Simulation summary

Cu [Fm-3m], solute In on the (100) surface, unreconstructed, with the step along [011], on the vicinal (9 -1 1) surface with terraces 11.4 Å wide, one In per 7.6 Å of step, with In as an adatom on the terrace by PBEsol -> height above the unrelaxed terrace 1.97 Å, shortest In-Cu distance 2.68 Å
Mo [Im-3m], tungsten as a solute on the (110) face, unreconstructed, with the step along [1-11], on the vicinal (5 4 -1) surface with terraces 11.5 Å wide, one W per 8.1 Å of step, with W in place of a top-layer Mo atom in the terrace's middle by PBEsol -> height above the unrelaxed terrace -0.10 Å, shortest W-Mo distance 2.63 Å
Ru [P6_3/mmc], copper as a solute on the (0001) face, unreconstructed, with the B step (close-packed, with a triangular microfacet), on the vicinal (01-19) surface with terraces 10.5 Å wide on average, between A and B steps in turn, one Cu per 8.1 Å of step, with Cu in place of a top-layer Ru atom in the terrace's middle by PBEsol -> height above the unrelaxed terrace 0.02 Å, shortest Cu-Ru distance 2.64 Å